Computed values

Sn2AsS in R-3m, #166 by LDA → DOS near E_F (about ±0.2 eV) 0.511 states/eV per atom